Simulation summary

Fe5Sn [#65]; r²SCAN; D_calc: 8.283 g/cc; mean nearest-neighbour distance: 2.520 Å; a-axis length: 4.104 Å; unit-cell parameter b: 12.07 Å; c lattice constant: 3.221 Å; mean distance d_avg of the 14 nearest atoms from the Sn site: 2.789 Å
CrNi6Bi [#123]; r²SCAN; D_calc: 10.24 g/cc; mean nearest-neighbour distance: 2.520 Å; a-axis length: 3.695 Å; c lattice constant: 7.280 Å; mean distance d_avg of the 12 nearest atoms from the Bi site: 2.672 Å